First-principles data

hexagonal diamond (carbon) ((0001)-plane biaxial strain: +0.8%) was studied in SevenNet-0 (machine-learned potential), where its strain energy equals 2.307 meV per atom and its mean in-plane stress σ_∥ (positive = tensile) equals 7.943 GPa.